DFT results

[CCSD(T)//ωB97X-D3(BJ)] the gas-phase dissociative electron attachment e⁻ + ZnH(CF3) → Zn(CF3) + H⁻ (remark: not checked against measurements): thermochemical threshold energy at 0 K = 2.68 eV
[harmonic transition-state theory on optB88-vdW//rev-vdW-DF2] loss of a C atom from CCCC* to the Ir(111) surface, leaving CCC* + C* (remark: the same calculation in rev-vdW-DF2 missed its lab check on barriers): log10 of the forward rate constant in s⁻¹ (200 °C) = 1.3, log10 of the forward rate constant in s⁻¹ (300 °C) = 3.4, log10 of the forward rate constant in s⁻¹ (400 °C) = 4.9, log10 of the backward rate constant in s⁻¹ (300 °C, per site at unit coverages) = 0.2
[r2SCAN on r2SCAN+rVV10 geometries] bare Mo(110) surface, Cl atom (in Cl3Mo; bonded to Mo, and to 3 Mo of the surface) of the adsorbed product of the step MoCl4* → MoCl3* + Cl* (earlier: MoCl5 dissociates at its bond to Cl), θ = 0.89 nm⁻² (remark: the product may have lower forms): Bader charge of Cl (ground state) = -0.65 e, Bader charge of Cl (with the core hole, counting its charge) = -0.12 e, adsorbate's gain of Bader electrons with the core hole (which overstates the charge transfer) = 0.65
[B2GP-PLYP-D3(BJ)//ωB97X-D3(BJ)] gas-phase dissociation Mo(NtBu)H → Mo(NtBu) + H (remark: not checked against measurements; a ground state's spin is unsure; spin-contaminated): bond dissociation energy at 0 K = 2.91 eV